DFT results

formula	symmetry	functional	density of states N(E) averaged over approximately EF ± 0.2 eV [states/eV per atom]
η-AuSn4	Ccce	DFT (LDA)	0.436